[HSE06] AgMn(SeO4)2 (P-1): maximum local magnetic moment = 3.32 Bohr magnetons, magnetization = 0.00 T, energy of the lowest non-ferromagnetic order relative to the ferromagnetic state = -1 meV per magnetic atom
[r2SCAN+U] CrF3 (Pnma): maximum local magnetic moment = 2.40 Bohr magnetons, magnetization = 0.00 T, energy of the lowest non-ferromagnetic order relative to the ferromagnetic state = -8 meV per magnetic atom; vs observed: CrF3 (rhombohedral VF3 type, R-3c): ordered moment 3 μB (for Cr, neutron diffraction)